| Formula | Symmetry | System | Method | Remark | Vacuum work function [eV] |
|---|---|---|---|---|---|
| In8Al | - | (100) film, about 10 Å thick | WC | - | 3.83 |
| HfTa4C5 | I4/m | (001)-oriented surface, t_film = 8.9 Å | HSE06 hybrid DFT | - | 3.40 |
| Ba2PtNi | R3m | (11-20)-oriented surface, t_film = 6.5 Å | DFT-LDA | doubtful | 1.87 |
| Sc2TiB6 | P6/mmm | (10-10) surface, 13.9 Å film | TM | - | 3.56 |
| Ni3P | Cmcm | (001)-oriented surface, t_film = 16.4 Å | OFR2 | - | 4.06 |
| Ca2C2At | C2/c | (010)-oriented surface, t_film = 8.5 Å | r2SCAN meta-GGA | - | 2.24 |
| YCu2Si2 | - | (100) film, about 8 Å thick, with Ag for the outermost Cu | HISS | - | 4.41 |
| Ca3Cu4Ga4 | I-43m | (100) surface, 11.2 Å film | HISS | - | 4.27 |
| RhNiP | P4/nmm | (100)-oriented surface, t_film = 8.7 Å | DFT-LDA | - | 5.31 |
| gamma-CuTi-type TiAg | - | (101)-oriented surface, t_film = 5.4 Å | HSE06 hybrid DFT | - | 3.83 |
| TaPdTe2 | P21/c | ultrathin sheet, N = 2 layers | HSE06+D3(BJ) | - | 4.52 |
| SrIr4Ga2Ge4 | - | thin (001)-oriented layer, thickness: approx. 9 Å, indexing: ordered cell, substitution: Si for outermost Ge | HSE06 hybrid DFT | - | 4.69 |